Simulation summary

Compound & Symmetry & Theory & Result \\
\hline
CsNbBr$_{3}$ & #194 & PBE & volume 34 Å³/atom \\
V$_{2}$SiO$_{4}$ & #227 & r2SCAN & density 4.66 g/cm³; energy above competing phases -16 meV/atom; cohesive energy 6.25 eV/atom \\